DFT results

crystal; symmetry; method; remark; electron band mass [mₑ]
Al2 N5 Sc3; C2/m; DFT-r2SCAN; doubtful; 0.35